## chlorine incorporated in place of oxygen in an amorphous oxide of In, Ga and Zn in the atomic ratio 2:1:2
HISS results
remark: a learned potential made the glass; not checked against measurements; some of the neutral vacancies are shallow in r2SCAN, and may ionise in a larger cell
standard deviation over sites of the Fermi level, counted upwards from the conduction band minimum, at which the ion takes two electrons and parts into a neutral O vacancy and a distant ion (charge +1): 0.33 eV